First-principles data

| formula | case | method | remark | E_sol vs. bulk Ir [eV] |
|---|---|---|---|---|
| Ir atom inserted into amorphous Ta₃₆Si₁₄N₅₀ | relaxed from the largest voids, site-averaged | RPBE on r²SCAN geometries | not checked against measurements; a learned potential made the glass; the glass settled further at some sites; an estimate, as the glass settled further at some sites | 0.63 |